DFT results

According to HSE06 ΔSCF on r2SCAN geometries, an In atom (neighbours O at 2.07, 2.16, 2.18, 2.20 and 2.52 Å; H at 1.86 Å; nearest metal Ga at 3.01 Å; 1.86 Å from the defect) at an O vacancy holding one H (charge -1; as H on metal; the missing O was bonded to 3 In; nearest metals In at 1.9 Å, In at 2.0 Å, In at 2.2 Å, Zn at 3.0 Å and In at 3.1 Å) in amorphous-phase InGaZnO4 (remark: not checked against measurements; a learned potential made the glass; it may ionize in a larger cell; metals trap two of the electrons, and in HSE06 such forms are almost never as stable as charge +1; without the cell's charged background, about 0.2 eV higher per unit of positive charge) has a ΔBE(In 3d) relative to the In mean in the defect-free film of -0.09 eV.